{"compound": "ScSiTe(010) slab", "space_group": "Cmcm", "method": "PBE", "surface energy σ [J m⁻²]": 0.0}